Relaxed structures from a DFT study of the reaction TiCl4 → TiCl3* + Cl* (dissociative adsorption) on W(110), with half a layer of O in threefold hollows (2×1)

They can include metastable forms and reference structures, such as a clean host or a free molecule. Learned potentials proposed many of the starting structures, and made any amorphous part.

A slab (Cl4O8TiW64), relaxed in r2SCAN+rVV10 with the first 32 atoms held:
77
Lattice="10.9511 0 0 -3.6504 10.3248 0 0 0 27.5" pbc="T T F"
W 0.913 1.291 6
W 3.65 1.291 6
W 6.388 1.291 6
W 9.126 1.291 6
W 0 3.872 6
W 2.738 3.872 6
W 5.475 3.872 6
W 8.213 3.872 6
W -0.913 6.453 6
W 1.825 6.453 6
W 4.563 6.453 6
W 7.301 6.453 6
W -1.825 9.034 6
W 0.913 9.034 6
W 3.65 9.034 6
W 6.388 9.034 6
W 0 0 8.235
W 2.738 0 8.235
W 5.476 0 8.235
W 8.213 0 8.235
W -0.913 2.581 8.235
W 1.825 2.581 8.235
W 4.563 2.581 8.235
W 7.301 2.581 8.235
W -1.825 5.162 8.235
W 0.913 5.162 8.235
W 3.65 5.162 8.235
W 6.388 5.162 8.235
W -2.738 7.744 8.235
W 0 7.744 8.235
W 2.738 7.744 8.235
W 5.475 7.744 8.235
W 1.826 6.472 10.447
W 0.889 1.306 10.509
W 3.63 1.298 10.454
W 6.378 1.296 10.493
W 9.113 1.301 10.472
W -0.019 3.878 10.506
W 2.727 3.881 10.453
W 5.456 3.891 10.496
W 8.203 3.886 10.474
W -0.916 6.469 10.496
W 4.556 6.464 10.508
W 7.291 6.463 10.462
W -1.835 9.044 10.501
W 3.643 9.047 10.497
W 0.893 9.052 10.452
W 6.375 9.051 10.464
W 0.916 5.152 12.61
W 2.649 7.857 12.639
W 5.373 0.082 12.662
W 10.849 0.093 12.678
W 7.268 2.541 12.688
W 1.85 2.555 12.7
W 9.921 2.621 12.73
W 4.434 2.666 12.651
W 6.368 5.142 12.69
W 3.536 5.23 12.748
W 8.971 5.235 12.702
W 0.015 7.716 12.7
W 5.505 7.727 12.712
W 8.134 7.8 12.668
W -0.899 10.287 12.717
W 4.579 10.305 12.72
O 5.879 3.481 13.839
O 4.078 8.65 13.848
O 1.353 0.908 13.856
O 6.798 0.893 13.858
O 0.541 3.542 13.925
O 5.053 6.102 13.873
O -1.388 8.642 13.858
O -0.348 6.023 13.951
Cl 8.886 3.745 14.85
Cl 2.507 5.539 15.227
Ti 0.306 4.782 15.546
Cl 0.688 3.089 16.907
Cl -0.588 6.233 16.942

A slab (Cl4O8TiW64), relaxed in r2SCAN+rVV10 with the first 32 atoms held:
77
Lattice="10.9511 0 0 -3.6504 10.3248 0 0 0 27.5" pbc="T T F"
W 0.913 1.291 6
W 3.65 1.291 6
W 6.388 1.291 6
W 9.126 1.291 6
W 0 3.872 6
W 2.738 3.872 6
W 5.475 3.872 6
W 8.213 3.872 6
W -0.913 6.453 6
W 1.825 6.453 6
W 4.563 6.453 6
W 7.301 6.453 6
W -1.825 9.034 6
W 0.913 9.034 6
W 3.65 9.034 6
W 6.388 9.034 6
W 0 0 8.235
W 2.738 0 8.235
W 5.476 0 8.235
W 8.213 0 8.235
W -0.913 2.581 8.235
W 1.825 2.581 8.235
W 4.563 2.581 8.235
W 7.301 2.581 8.235
W -1.825 5.162 8.235
W 0.913 5.162 8.235
W 3.65 5.162 8.235
W 6.388 5.162 8.235
W -2.738 7.744 8.235
W 0 7.744 8.235
W 2.738 7.744 8.235
W 5.475 7.744 8.235
W 1.806 6.474 10.448
W 0.896 1.303 10.502
W 3.634 1.301 10.461
W 6.366 1.31 10.502
W 9.114 1.306 10.468
W 0.002 3.881 10.505
W 2.737 3.885 10.455
W 5.475 3.881 10.503
W 8.211 3.877 10.469
W -0.923 6.465 10.5
W 4.558 6.464 10.495
W 7.288 6.467 10.459
W -1.839 9.045 10.505
W 0.889 9.047 10.46
W 3.64 9.042 10.497
W 6.369 9.04 10.457
W 10.828 0.049 12.644
W 3.565 5.28 12.632
W 5.344 0.075 12.659
W 7.287 2.542 12.695
W 1.849 2.588 12.661
W 4.454 2.622 12.74
W 6.415 5.131 12.707
W 0.931 5.158 12.692
W 9.046 5.232 12.655
W 0.011 7.724 12.721
W 5.496 7.716 12.716
W 2.636 7.818 12.666
W 8.114 7.822 12.671
W -0.923 10.302 12.72
W 4.557 10.277 12.697
W 9.879 2.616 12.757
O 6.802 0.881 13.844
O 5.001 6.066 13.845
O 4.058 8.637 13.85
O 1.305 0.951 13.929
O 0.554 3.515 13.934
O 5.974 3.507 13.873
O -0.469 6.071 13.852
O -1.407 8.654 13.861
Cl 3.337 2.836 15.039
Cl 9.529 2.026 15.28
Ti 0.916 2.28 15.558
Cl 1.253 0.582 16.928
Cl 0.898 3.969 16.967

A slab (Cl4O8TiW64), relaxed in r2SCAN+rVV10 with the first 32 atoms held:
77
Lattice="10.9511 0 0 -3.6504 10.3248 0 0 0 27.5" pbc="T T F"
W 0.913 1.291 6
W 3.65 1.291 6
W 6.388 1.291 6
W 9.126 1.291 6
W 0 3.872 6
W 2.738 3.872 6
W 5.476 3.872 6
W 8.213 3.872 6
W -0.913 6.453 6
W 1.825 6.453 6
W 4.563 6.453 6
W 7.301 6.453 6
W -1.825 9.034 6
W 0.913 9.034 6
W 3.65 9.034 6
W 6.388 9.034 6
W 0 0 8.235
W 2.738 0 8.235
W 5.476 0 8.235
W 8.213 0 8.235
W -0.913 2.581 8.235
W 1.825 2.581 8.235
W 4.563 2.581 8.235
W 7.301 2.581 8.235
W -1.825 5.162 8.235
W 0.913 5.162 8.235
W 3.65 5.162 8.235
W 6.388 5.162 8.235
W -2.738 7.744 8.235
W 0 7.744 8.235
W 2.738 7.744 8.235
W 5.476 7.744 8.235
W 1.826 6.472 10.446
W 0.89 1.305 10.509
W 3.63 1.298 10.453
W 6.378 1.295 10.492
W 9.113 1.301 10.472
W -0.02 3.878 10.506
W 2.726 3.881 10.453
W 5.457 3.89 10.495
W 8.203 3.885 10.474
W -0.917 6.469 10.495
W 4.556 6.463 10.508
W 7.292 6.463 10.462
W -1.835 9.044 10.5
W 3.643 9.046 10.497
W 0.893 9.051 10.451
W 6.375 9.051 10.463
W 0.916 5.15 12.609
W 2.648 7.856 12.639
W 5.373 0.082 12.661
W 10.849 0.092 12.678
W 7.269 2.54 12.688
W 1.85 2.555 12.699
W 9.922 2.619 12.729
W 4.434 2.666 12.651
W 6.368 5.142 12.689
W 3.536 5.23 12.747
W 8.971 5.235 12.701
W 0.015 7.717 12.699
W 5.505 7.726 12.713
W 8.134 7.8 12.668
W -0.899 10.287 12.716
W 4.578 10.304 12.72
O 5.879 3.481 13.838
O 4.078 8.648 13.849
O 1.352 0.907 13.855
O 6.798 0.892 13.858
O 0.539 3.541 13.924
O -0.351 6.021 13.949
O 5.052 6.102 13.873
O -1.388 8.642 13.857
Cl 8.885 3.742 14.847
Cl 2.505 5.548 15.229
Ti 0.308 4.781 15.545
Cl 0.693 3.086 16.902
Cl -0.599 6.227 16.938

A slab (Cl4O8TiW64), relaxed in r2SCAN+rVV10 with the first 32 atoms held:
77
Lattice="10.9511 0 0 -3.6504 10.3248 0 0 0 27.5" pbc="T T F"
W 0.913 1.291 6
W 3.65 1.291 6
W 6.388 1.291 6
W 9.126 1.291 6
W 0 3.872 6
W 2.738 3.872 6
W 5.475 3.872 6
W 8.213 3.872 6
W -0.913 6.453 6
W 1.825 6.453 6
W 4.563 6.453 6
W 7.301 6.453 6
W -1.825 9.034 6
W 0.913 9.034 6
W 3.65 9.034 6
W 6.388 9.034 6
W 0 0 8.235
W 2.738 0 8.235
W 5.476 0 8.235
W 8.213 0 8.235
W -0.913 2.581 8.235
W 1.825 2.581 8.235
W 4.563 2.581 8.235
W 7.301 2.581 8.235
W -1.825 5.162 8.235
W 0.913 5.162 8.235
W 3.65 5.162 8.235
W 6.388 5.162 8.235
W -2.738 7.744 8.235
W 0 7.744 8.235
W 2.738 7.744 8.235
W 5.475 7.744 8.235
W 2.725 3.871 10.446
W 0.911 1.298 10.496
W 3.651 1.286 10.463
W 6.387 1.296 10.49
W 9.114 1.317 10.456
W -0.012 3.882 10.511
W 5.467 3.88 10.498
W 8.2 3.891 10.479
W -0.923 6.458 10.487
W 1.813 6.459 10.457
W 4.54 6.47 10.507
W 7.267 6.461 10.459
W -1.829 9.032 10.483
W 0.906 9.045 10.456
W 3.643 9.05 10.523
W 6.372 9.047 10.456
W 10.892 0.126 12.635
W 4.48 2.666 12.642
W 8.084 7.807 12.642
W 8.266 0.024 12.662
W 1.874 2.548 12.69
W 7.294 2.606 12.721
W 9.987 2.625 12.707
W 0.92 5.092 12.686
W 3.546 5.226 12.654
W 6.347 5.189 12.708
W 8.983 5.253 12.7
W -0.027 7.673 12.673
W 2.535 7.767 12.726
W -0.861 10.291 12.737
W 1.782 10.321 12.706
W 5.501 7.788 12.778
O 1.359 0.889 13.849
O 5.871 3.537 13.844
O -0.447 6.065 13.848
O -1.434 8.571 13.825
O 0.536 3.471 13.863
O 4.939 6.108 13.868
O 6.957 0.924 13.995
O 4.811 8.997 14.331
Cl 8.764 3.501 14.678
Cl 4.293 0.274 14.938
Ti 3.291 9.637 15.095
Cl 2.352 7.496 15.211
Cl 3.465 10.298 17.203

A slab (Cl4O8TiW64), relaxed in r2SCAN+rVV10 with the first 32 atoms held:
77
Lattice="10.9511 0 0 -3.6504 10.3248 0 0 0 27.5" pbc="T T F"
W 0.913 1.291 6
W 3.65 1.291 6
W 6.388 1.291 6
W 9.126 1.291 6
W 0 3.872 6
W 2.738 3.872 6
W 5.475 3.872 6
W 8.213 3.872 6
W -0.913 6.453 6
W 1.825 6.453 6
W 4.563 6.453 6
W 7.301 6.453 6
W -1.825 9.034 6
W 0.913 9.034 6
W 3.65 9.034 6
W 6.388 9.034 6
W 0 0 8.235
W 2.738 0 8.235
W 5.476 0 8.235
W 8.213 0 8.235
W -0.913 2.581 8.235
W 1.825 2.581 8.235
W 4.563 2.581 8.235
W 7.301 2.581 8.235
W -1.825 5.162 8.235
W 0.913 5.162 8.235
W 3.65 5.162 8.235
W 6.388 5.162 8.235
W -2.738 7.744 8.235
W 0 7.744 8.235
W 2.738 7.744 8.235
W 5.475 7.744 8.235
W 0.897 9.045 10.449
W 0.904 1.291 10.488
W 3.644 1.304 10.461
W 6.366 1.311 10.513
W 9.099 1.299 10.458
W -0.013 3.874 10.495
W 2.736 3.874 10.458
W 5.464 3.888 10.521
W 8.198 3.883 10.465
W -0.914 6.459 10.509
W 1.819 6.455 10.457
W 4.571 6.469 10.488
W 7.301 6.475 10.463
W -1.828 9.046 10.497
W 3.635 9.048 10.496
W 6.374 9.048 10.455
W 2.638 7.837 12.636
W 10.842 0.044 12.661
W 5.375 0.067 12.664
W 1.796 2.505 12.684
W 7.305 2.574 12.739
W 9.901 2.668 12.658
W 0.959 5.127 12.709
W 3.57 5.194 12.691
W 6.42 5.186 12.681
W 9.083 5.214 12.703
W 0.024 7.711 12.696
W 5.445 7.744 12.683
W 8.09 7.849 12.697
W -0.904 10.261 12.686
W 4.567 10.314 12.718
W 4.37 2.598 12.757
O 1.312 0.863 13.833
O 0.408 3.416 13.837
O -0.379 6.066 13.849
O 4.072 8.668 13.846
O 6.793 0.904 13.864
O -1.338 8.665 13.864
O 5.087 6.104 13.973
O 6.251 3.617 14.147
Cl 7.935 6.155 14.691
Cl 2.488 5.433 14.987
Ti 4.889 4.496 15.075
Cl 3.882 2.352 15.221
Cl 5.222 5.107 17.183

A slab (Cl4O8TiW64), relaxed in r2SCAN+rVV10 with the first 32 atoms held:
77
Lattice="10.9511 0 0 -3.6504 10.3248 0 0 0 27.5" pbc="T T F"
W 0.913 1.291 6
W 3.65 1.291 6
W 6.388 1.291 6
W 9.126 1.291 6
W 0 3.872 6
W 2.738 3.872 6
W 5.476 3.872 6
W 8.213 3.872 6
W -0.913 6.453 6
W 1.825 6.453 6
W 4.563 6.453 6
W 7.301 6.453 6
W -1.825 9.034 6
W 0.913 9.034 6
W 3.65 9.034 6
W 6.388 9.034 6
W 0 0 8.235
W 2.738 0 8.235
W 5.476 0 8.235
W 8.213 0 8.235
W -0.913 2.581 8.235
W 1.825 2.581 8.235
W 4.563 2.581 8.235
W 7.301 2.581 8.235
W -1.825 5.162 8.235
W 0.913 5.162 8.235
W 3.65 5.162 8.235
W 6.388 5.162 8.235
W -2.738 7.744 8.235
W 0 7.744 8.235
W 2.738 7.744 8.235
W 5.476 7.744 8.235
W 3.641 1.309 10.431
W 2.72 3.89 10.447
W 0.894 9.049 10.446
W 0.906 1.309 10.505
W 6.392 1.285 10.48
W 9.123 1.293 10.488
W -0.02 3.886 10.516
W 5.477 3.873 10.486
W 8.203 3.869 10.473
W -0.932 6.475 10.514
W 1.79 6.468 10.457
W 4.553 6.454 10.483
W 7.296 6.453 10.46
W 3.651 9.033 10.488
W 6.385 9.043 10.464
W -1.832 9.05 10.527
W 5.421 0.125 12.616
W 4.48 2.669 12.639
W 3.526 5.234 12.645
W 2.601 7.835 12.642
W 2.806 0.011 12.666
W 1.861 2.57 12.685
W 7.314 2.554 12.738
W 9.99 2.63 12.7
W 6.36 5.11 12.68
W 0.909 5.153 12.708
W 9.002 5.222 12.699
W 5.45 7.678 12.681
W 8.016 7.739 12.723
W 4.6 10.292 12.739
W 7.247 10.32 12.73
W 0.029 7.764 12.768
O 5.861 3.488 13.845
O 4.96 6.042 13.83
O 4.048 8.579 13.827
O 6.822 0.863 13.874
O 0.544 3.504 13.855
O -0.462 6.111 13.874
O 1.516 0.936 14.001
O -0.723 8.963 14.298
Cl 8.756 3.486 14.696
Cl 9.861 0.138 15.034
Ti -2.226 9.643 15.099
Cl 7.848 7.448 15.202
Cl -1.951 10.271 17.206
